DFT results

r2SCAN predicts that magnesium manganese boride (MgMnB4) (space group P6/mmm, #191) has a resistivity–mean free path product along the worst axis of 77.7 ×10⁻¹⁶ Ω m².
r2SCAN gives the La-Co compound La3Co (space group Pnma, #62) a La–Co nearest-neighbor distance of 2.35 angstrom.